When a surface Si atom (bonded to 4 Ti, and to Hf of the adsorbate; 0.1 Å above the adsorbate-free surface's top heavy atom) beside intact adsorbed HfCp(NMe2)3 on pristine (001) facet of C54-type TiSi2 (0.64 nm⁻² coverage) is calculated with r²SCAN+rVV10 (remark: the thin slab distorts; the surface is metastable, as it has a lower form; partly dissociated, with a bond stretched by over 18%; at best metastable, as a reacted form is lower), the minimum Si–Ti bond length is 2.62 Å, the longest Si–Ti bond is 2.80 Å and the surface–adsorbate Si–Hf bond length is 2.99 Å.